rhombohedral LaAlO3 [R-3c], Sr on La's site next to interstitial H, in its lowest form at each charge
functional: HSE06
remark: rough, as the host's stress is far from linear; depends on the cell's size; not checked against measurements
formation energy relative to the unstrained crystal at -1.5% hydrostatic volume strain, defect charge 0: 58 meV
formation energy relative to the unstrained crystal at +1.5% hydrostatic volume strain, defect charge 0: -60 meV

CuAu-I ordered In0.5Ga0.5As [P-4m2], Cr(Ga) defect, an ordered alloy, in its lowest form at each charge
functional: HSE06
remark: not checked against measurements
formation energy change ΔE_form at the VBM for defect charge -1 and a -1.5% hydrostatic change in cell volume: 16 meV
formation energy change ΔE_form at the VBM for defect charge -1 and a +1.5% hydrostatic change in cell volume: -17 meV
strain-induced shift in formation energy under -2% in-plane biaxial strain on (001), q = -1, EF = E_VBM: 98 meV
strain-induced shift in formation energy under +2% in-plane biaxial strain on (001), q = -1, EF = E_VBM: -144 meV
change in defect formation energy at -1% strain under uniaxial stress along [100] of the tetragonal cell for charge state -1, most favorable orientation, Fermi level at the VBM: -14 meV
change in defect formation energy at +1% strain under uniaxial stress along [100] of the tetragonal cell for charge state -1, most favorable orientation, Fermi level at the VBM: -62 meV

bcc elemental iron, Mg(Fe) defect
functional: RPBE
remark: this method missed its lab check
ΔE^f (hydrostatic, ΔV/V0 = -1.5%): 110 meV
ΔE^f (hydrostatic, ΔV/V0 = +1.5%): -113 meV
ΔEf at -2% biaxial strain in the (110) plane: 170 meV
ΔEf at +2% biaxial strain in the (110) plane: -161 meV
change in defect formation energy at -1% strain under uniaxial stress along [100]: 21 meV
change in defect formation energy at +1% strain under uniaxial stress along [100]: -24 meV

monoclinic zirconium oxide, Ti(Zr)–C(O) pair, in its lowest form at each charge
functional: HSE06
remark: not checked against measurements
formation energy change ΔE_form at the VBM for defect charge +4 and a -1.5% hydrostatic change in cell volume: 133 meV
formation energy change ΔE_form at the VBM for defect charge +4 and a +1.5% hydrostatic change in cell volume: -202 meV
strain-induced shift in formation energy under -2% in-plane biaxial strain on (001), q = +4, EF = E_VBM: -85 meV
strain-induced shift in formation energy under +2% in-plane biaxial strain on (001), q = +4, EF = E_VBM: -261 meV
formation energy relative to the unstrained crystal at -1% strain under [100] uniaxial stress, charge +4, Fermi energy at the valence band edge: -78 meV
formation energy relative to the unstrained crystal at +1% strain under [100] uniaxial stress, charge +4, Fermi energy at the valence band edge: 54 meV

zinc monoxide, F(O)–Ag(Zn) pair, in its lowest form at each charge
functional: HSE06
remark: not checked against measurements
formation energy change ΔE_form at the VBM for defect charge +1 and a -1.5% hydrostatic change in cell volume: 154 meV
formation energy change ΔE_form at the VBM for defect charge +1 and a +1.5% hydrostatic change in cell volume: -153 meV
strain-induced shift in formation energy under -2% in-plane biaxial strain on (001), q = +1, EF = E_VBM: 360 meV
strain-induced shift in formation energy under +2% in-plane biaxial strain on (001), q = +1, EF = E_VBM: -386 meV
E_form(ε = -1%) − E_form(ε = 0), uniaxial σ ∥ [100], q = +1, EF = EV, lowest-energy orientation: 55 meV
E_form(ε = +1%) − E_form(ε = 0), uniaxial σ ∥ [100], q = +1, EF = EV, lowest-energy orientation: -64 meV

orthorhombic hafnium dioxide [Pca2_1], Sc(Hf)–N(O) pair, in its lowest form at each charge
functional: HSE06
remark: the supercell may bias an open shell's anisotropy; not checked against measurements
formation energy change ΔE_form at the VBM for defect charge +3 and a -1.5% hydrostatic change in cell volume: 144 meV
formation energy change ΔE_form at the VBM for defect charge +3 and a +1.5% hydrostatic change in cell volume: -163 meV
strain-induced shift in formation energy under -2% in-plane biaxial strain on (001), q = +3, EF = E_VBM: 306 meV
strain-induced shift in formation energy under +2% in-plane biaxial strain on (001), q = +3, EF = E_VBM: -342 meV
formation energy relative to the unstrained crystal at -1% strain under [100] uniaxial stress, charge +3, Fermi energy at the valence band edge: 68 meV
formation energy relative to the unstrained crystal at +1% strain under [100] uniaxial stress, charge +3, Fermi energy at the valence band edge: -72 meV

beta-Ga2O3 [C2/m], Fe on Ga's site next to Ge on Ga's site, in its lowest form at each charge
functional: HSE06
remark: the supercell may bias an open shell's anisotropy; not checked against measurements
formation energy change ΔE_form at the VBM for defect charge +1 and a -1.5% hydrostatic change in cell volume: 16 meV
formation energy change ΔE_form at the VBM for defect charge +1 and a +1.5% hydrostatic change in cell volume: -17 meV
strain-induced shift in formation energy under -2% in-plane biaxial strain on (001), q = +1, EF = E_VBM: 33 meV
strain-induced shift in formation energy under +2% in-plane biaxial strain on (001), q = +1, EF = E_VBM: 56 meV
formation energy relative to the unstrained crystal at -1% strain under [100] uniaxial stress, charge +1, Fermi energy at the valence band edge: 9 meV
formation energy relative to the unstrained crystal at +1% strain under [100] uniaxial stress, charge +1, Fermi energy at the valence band edge: -8 meV

elemental silicon, Zn(Si)–Pt(Si) pair, in its lowest form at each charge
functional: HSE06
formation energy change ΔE_form at the VBM for defect charge -1 and a -1.5% hydrostatic change in cell volume: 4 meV
formation energy change ΔE_form at the VBM for defect charge -1 and a +1.5% hydrostatic change in cell volume: -8 meV
change in defect formation energy at -2% biaxial strain in the (001) plane, most favorable orientation, charge state -1, Fermi level at the VBM: -208 meV
change in defect formation energy at +2% biaxial strain in the (001) plane, most favorable orientation, charge state -1, Fermi level at the VBM: -275 meV
E_form(ε = -1%) − E_form(ε = 0), uniaxial σ ∥ [110], q = -1, EF = EV, lowest-energy orientation: -119 meV
E_form(ε = +1%) − E_form(ε = 0), uniaxial σ ∥ [110], q = -1, EF = EV, lowest-energy orientation: -118 meV

α-quartz SiO2 [P3221], Zr on Si's site next to interstitial H, in its lowest form at each charge
functional: HSE06
remark: not checked against measurements
formation energy change ΔE_form at the VBM for defect charge -1 and a -1.5% hydrostatic change in cell volume: 92 meV
formation energy change ΔE_form at the VBM for defect charge -1 and a +1.5% hydrostatic change in cell volume: -87 meV
strain-induced shift in formation energy under -2% in-plane biaxial strain on (001), q = -1, EF = E_VBM: 205 meV
strain-induced shift in formation energy under +2% in-plane biaxial strain on (001), q = -1, EF = E_VBM: -173 meV
E_form(ε = -1%) − E_form(ε = 0), uniaxial σ ∥ [100], q = -1, EF = EV, lowest-energy orientation: 9 meV
E_form(ε = +1%) − E_form(ε = 0), uniaxial σ ∥ [100], q = -1, EF = EV, lowest-energy orientation: -88 meV

cubic diamond (carbon), Be(C)–B(C) pair, in its lowest form at each charge
functional: HSE06
formation energy change ΔE_form at the VBM for defect charge -1 and a -1.5% hydrostatic change in cell volume: 256 meV
formation energy change ΔE_form at the VBM for defect charge -1 and a +1.5% hydrostatic change in cell volume: -257 meV
change in defect formation energy at -2% biaxial strain in the (001) plane, most favorable orientation, charge state -1, Fermi level at the VBM: 392 meV
change in defect formation energy at +2% biaxial strain in the (001) plane, most favorable orientation, charge state -1, Fermi level at the VBM: -905 meV
E_form(ε = -1%) − E_form(ε = 0), uniaxial σ ∥ [110], q = -1, EF = EV, lowest-energy orientation: 20 meV
E_form(ε = +1%) − E_form(ε = 0), uniaxial σ ∥ [110], q = -1, EF = EV, lowest-energy orientation: -271 meV

alpha-Al2O3 [R-3c], F on O's site next to Zr on Al's site, in its lowest form at each charge
functional: HSE06
remark: the spin is unsure; not checked against measurements
formation energy relative to the unstrained crystal at -1.5% hydrostatic volume strain, defect charge 0: 408 meV
formation energy relative to the unstrained crystal at +1.5% hydrostatic volume strain, defect charge 0: -401 meV
formation enthalpy change of the defect in charge state 0 with -2% equibiaxial strain in the (001) plane: 555 meV
formation enthalpy change of the defect in charge state 0 with uniaxial loading along [100] to -1% strain, preferred orientation: 48 meV
formation enthalpy change of the defect in charge state 0 with uniaxial loading along [100] to +1% strain, preferred orientation: -200 meV

zinc-blende GaAs [F-43m], Ga on As's site, in its lowest form at each charge
functional: HSE06
formation energy change ΔE_form at the VBM for defect charge -2 and a -1.5% hydrostatic change in cell volume: 47 meV
formation energy change ΔE_form at the VBM for defect charge -2 and a +1.5% hydrostatic change in cell volume: -50 meV
change in defect formation energy at -2% biaxial strain in the (001) plane, most favorable orientation, charge state -2, Fermi level at the VBM: -99 meV
change in defect formation energy at +2% biaxial strain in the (001) plane, most favorable orientation, charge state -2, Fermi level at the VBM: -362 meV
E_form(ε = -1%) − E_form(ε = 0), uniaxial σ ∥ [110], q = -2, EF = EV, lowest-energy orientation: -102 meV
E_form(ε = +1%) − E_form(ε = 0), uniaxial σ ∥ [110], q = -2, EF = EV, lowest-energy orientation: -88 meV

4H-SiC [P63mc], Ti on Si's site next to interstitial H, in its lowest form at each charge
functional: HSE06
remark: not checked against measurements
formation energy change ΔE_form at the VBM for defect charge -1 and a -1.5% hydrostatic change in cell volume: 172 meV
formation energy change ΔE_form at the VBM for defect charge -1 and a +1.5% hydrostatic change in cell volume: -169 meV
strain-induced shift in formation energy under -2% in-plane biaxial strain on (001), q = -1, EF = E_VBM: 352 meV
strain-induced shift in formation energy under +2% in-plane biaxial strain on (001), q = -1, EF = E_VBM: -558 meV
E_form(ε = -1%) − E_form(ε = 0), uniaxial σ ∥ [100], q = -1, EF = EV, lowest-energy orientation: 17 meV
E_form(ε = +1%) − E_form(ε = 0), uniaxial σ ∥ [100], q = -1, EF = EV, lowest-energy orientation: -129 meV

rock-salt zirconium(III) nitride [Fm-3m], Rh(Zr) defect
functional: PBEsol
remark: not checked against measurements
ΔE^f (hydrostatic, ΔV/V0 = -1.5%): 50 meV
ΔE^f (hydrostatic, ΔV/V0 = +1.5%): -55 meV
change in defect formation energy at +1% strain under uniaxial stress along [100]: -58 meV

gallium mononitride, Li(Ga)–Fe(Ga) pair, in its lowest form at each charge
functional: HSE06
remark: the spin is unsure; not checked against measurements
formation energy relative to the unstrained crystal at -1.5% hydrostatic volume strain, defect charge 0: 43 meV
formation energy relative to the unstrained crystal at +1.5% hydrostatic volume strain, defect charge 0: -56 meV
formation enthalpy change of the defect in charge state 0 with -2% equibiaxial strain in the (001) plane: 61 meV
formation enthalpy change of the defect in charge state 0 with +2% equibiaxial strain in the (001) plane: -205 meV
formation enthalpy change of the defect in charge state 0 with uniaxial loading along [100] to -1% strain, preferred orientation: 11 meV
formation enthalpy change of the defect in charge state 0 with uniaxial loading along [100] to +1% strain, preferred orientation: -39 meV

beta-trisilicon tetranitride, B(Si)–Al(Si) pair, in its lowest form at each charge
functional: HSE06
remark: not checked against measurements
formation energy relative to the unstrained crystal at -1.5% hydrostatic volume strain, defect charge 0: -16 meV
formation energy relative to the unstrained crystal at +1.5% hydrostatic volume strain, defect charge 0: 2 meV
formation enthalpy change of the defect in charge state 0 with -2% equibiaxial strain in the (001) plane: 318 meV
formation enthalpy change of the defect in charge state 0 with +2% equibiaxial strain in the (001) plane: -503 meV
formation enthalpy change of the defect in charge state 0 with uniaxial loading along [100] to -1% strain, preferred orientation: -23 meV
formation enthalpy change of the defect in charge state 0 with uniaxial loading along [100] to +1% strain, preferred orientation: -143 meV